an O vacancy with added NH near the interface of amorphous SiO2 on amorphous InGaZnO4 (1.3 Å into the amorphous InGaZnO4 from interface 1) was studied in r2SCAN (remark: one site in one model; includes a wider rearrangement of the stack; not checked against measurements), where its binding energy (positive if bound) relative to a free NH radical, charge +1 before and after equals 3.89 eV.
Within r²SCAN on r²SCAN+rVV10 geometries, a Si atom (in C3H9O3Si; bonded to O and 2 C, and to O of the surface) of the adsorbed product of the step O-SiMe3* + O3 → O-SiMe2(OOOMe)* (earlier: SiMe3(NMe2) binds at O-H and loses NMe2 as HNMe2) on α-cristobalite SiO2(101) with 4.9 single silanols per nm² (coverage 0.61 per nm²) (remark: the product may have lower forms) is found to have a ground-state Bader charge of Si of 2.98 e, an atoms-in-molecules (AIM) charge on Si with the core vacancy present and its charge counted of 2.51 e and a change in adsorbate Bader electron population from the ground state to the core-hole state (overestimates electron transfer) of 0.21.